Task: estimate the DFT (r2SCAN) result for Mg$_4$Rh$_7$As$_6$ (space group Im$\bar{3}$m, #229) (remark: metallic, and in good metals electrons carry most of the heat).
Answer: electronic thermal conductivity by Wiedemann Franz at 300 K 12 W/(m K), bulk over shear modulus 2.13, longitudinal sound speed 5.52 km/s, transverse sound speed 2.97 km/s, mean sound speed 3.31 km/s, Debye temperature 395 K and minimum lattice thermal conductivity 1.0 W/(m K)

Task: estimate the DFT (r2SCAN) result for HfNiRhZn (space group I$\bar{4}$m2, #119).
Answer: interband ε2 (0.5 eV) 20, interband ε2 (0.75 eV) 28, interband ε2 (1 eV) 33, interband ε2 (1.25 eV) 27, interband ε2 (1.5 eV) 24 and interband ε2 (2 eV) 18

Q: What does r2SCAN+U+rVV10 give for KSn2VCl8 (space group P-1)?
A: The electron density of states mass is 6.6 m_e, the effective density of conduction states at 300 K is 4.3e+20 per cm³, the distance to the next conduction band of its spin is 1.22 eV, the distance to the conduction bottom of the other spin is 1.22 eV, the hole mass is 3.2 m_e and the hole density of states mass is 2.8 m_e.

Task: estimate the DFT (r2SCAN) result for Y2TiCo2 (space group Immm).
Answer: resistivity times mean free path along worst axis 46.2 ×10⁻¹⁶ Ω m²

Q: What does DFT (r2SCAN) give for Mg4NiSn (space group Immm)?
A: The colour CIELAB (L*) is 86, the colour CIELAB (a*) is 1, the colour CIELAB (b*) is -1 and the colour CIELAB (C*) is 2.

Task: estimate the r2SCAN+rVV10 result for PdSiTe$_4$ (space group Cmc2$_1$, #36).
Answer: calculated band gap 0.00 eV

Q: What does DFT (r2SCAN) give for KMoTeO$_6$ (space group P$\bar{3}$1c, #163)?
A: The distance to the next valence band of its spin is 0.00 eV.

Q: What does DFT (r2SCAN) give for Sc$_3$TaAl$_8$ (space group R3m, #160)?
A: The reflectance (450 nm) is 58 %, the reflectance (550 nm) is 60 %, the reflectance (633 nm) is 61 % and the reflectance (650 nm) is 61 %.

Q: What does r2SCAN+rVV10 give for La3Pd3Bi4 (space group I-43d)?
A: The permittivity at 633 nm (ε1) is 8.4 and the permittivity at 633 nm (ε2) is 15.

Q: What does DFT (r2SCAN) give for CaPtGaSn (space group C2/m, #12)?
A: The states at the Fermi level per eV per atom of its element (Ca 3d) is 0.25, the states at the Fermi level per eV per atom of its element (Pt 5d) is 0.16, the states at the Fermi level per eV per atom of its element (Ga 4s) is 0.043, the states at the Fermi level per eV per atom of its element (Ga 4p) is 0.25, the states at the Fermi level per eV per atom of its element (Sn 5s) is 0.049 and the states at the Fermi level per eV per atom of its element (Sn 5p) is 0.29.

Q: What does hybrid DFT (HSE06) give for ZnMn4S8 (space group F-43m)?
A: The calculated gap of one spin is 2.19 eV.

Task: estimate the DFT (r2SCAN) result for LaMnAs2 (space group I4/mmm).
Answer: calculated band gap 0.00 eV

Task: estimate the DFT (r2SCAN) result for Sc3RhGa3Sn2 (space group P-62m).
Answer: resistivity times mean free path along worst axis 30.6 ×10⁻¹⁶ Ω m²

Task: estimate the hybrid DFT (HSE06) result for GeTa$_3$(PO$_4$)$_6$ (space group R3, #146).
Answer: calculated band gap 0.72 eV

Q: What does r2SCAN+rVV10 give for PuBr4 (space group C2/m)?
A: The mean Bader basin volume (Pu) is 19.1 Å³ and the mean Bader basin volume (Br) is 36.3 Å³.

Q: What does r2SCAN+rVV10 give for ordered Sr$_{0.5}$Ca$_{1.5}$Pd (space group C2/m, #12)?
A: The bulk modulus is 28 GPa.

Task: estimate the DFT (r2SCAN) result for Fe$_8$Ni$_2$Ge (space group C2/m, #12).
Answer: site moments (Ni) 0.83 μB and site moments (Ge) -0.10 μB

Task: estimate the r2SCAN+rVV10 result for BaLaSb$_2$Se$_6$ (space group P2$_1$/c, #14).
Answer: elastic constant (C46) 1.7 GPa

Q: What does DFT (r2SCAN) give for Hf4AsP3 (space group R-3m)?
A: The bulk modulus is 145 GPa.

Task: estimate the r2SCAN+U result for Rb$_2$KVF$_6$ (space group C2/m, #12).
Answer: gap slope with pressure -10.7 meV/GPa, calculated gap slope with log volume 0.44 eV, calculated least direct gap slope with log volume 0.34 eV, log moment slope with log volume 0.02 and hydrostatic bulk modulus 41.1 GPa

Task: estimate the r2SCAN+U shifted to the HSE06 gap result for ZnW2O6 (space group Cc).
Answer: calculated onset above band gap 0.29 eV, onset of direct absorption at 10 per μm 1.54 eV, direct absorption at 589 nm 13 per μm and efficiency of an ideal solar cell 0.5 μm thick by direct absorption 12.9 %

Task: estimate the r2SCAN+U result for BaV$_{13}$O$_{18}$ (space group P1, #1).
Answer: calculated least direct gap 0.47 eV

Q: What does r2SCAN + spin-orbit coupling give for WMoSe2S2 (space group P-3m1)?
A: The valence spin splitting is 0.00 meV, the valence spin splitting coefficient α is 0.00 eV Å, the conduction spin splitting is 0.00 meV and the conduction spin splitting coefficient α is 0.00 eV Å.

Task: estimate the DFT (r2SCAN) result for Pd$_4$Pt (space group R$\bar{3}$m, #166).
Answer: bulk modulus 200 GPa

Task: estimate the DFT (r2SCAN) result for BaGa$_2$GeO$_6$ (space group C2/c, #15).
Answer: electron mass (at 4° from c) 0.33 m_e and electron mass (across that direction) 0.42 m_e

Q: What does r2SCAN+rVV10 shifted to the HSE06 gap give for dithiobiurea (space group C2/c, #15)?
A: The onset of direct absorption at 1 per μm is 4.83 eV, the calculated onset above band gap is 0.14 eV, the onset of direct absorption at 10 per μm is 4.91 eV, the direct absorption at 589 nm is 0.00 per μm and the efficiency of an ideal solar cell 0.5 μm thick by direct absorption is 0.0 %.

Task: estimate the r2SCAN+rVV10 result for Fr$_2$SnBrCl$_5$ (space group I4mm, #107).
Answer: mean electron effective mass 0.56 electron masses

Q: What does r2SCAN+rVV10 give for Rb$_5$O$_2$Cl (space group I4/mcm, #140)?
A: The energy above hull is 13 meV/atom, the cohesive energy is 2.80 eV/atom and the density is 3.91 g/cm³.

Task: estimate the DFT (r2SCAN) result for Ca$_2$HfTiO$_6$ (space group P2$_1$/c, #14).
Answer: electrons per atom (filled shells, Hf 5d) 1.8, band centre from the valence band top (filled shells, Hf 5d) -2.83 eV, electrons per atom (filled shells, Ti 3d) 1.9, band centre from the valence band top (filled shells, Ti 3d) -2.86 eV, electrons per atom (filled shells, O 2p) 5.1 and band centre from the valence band top (filled shells, O 2p) -1.77 eV

Q: What does r2SCAN+rVV10 give for RbTmTe$_4$ (space group P4/nbm, #125)?
A: The electron mass (in the ab plane) is 0.44 m_e and the electron mass (along c) is 5.6 m_e.

Q: What does DFT (r2SCAN) give for Sc$_4$Rh$_5$Cu (space group P4/mmm, #123)?
A: The states at the Fermi level is 0.39 per eV per atom.

Q: What does r2SCAN shifted to the HSE06 gap give for BaLaCuRuO$_6$ (space group P1, #1)?
A: The refractive index at 589 nm (nearly perpendicular to the ab plane) is 2.55, the refractive index at 589 nm (at 4° from b) is 2.89 and the refractive index at 589 nm (at 3° from a) is 2.96.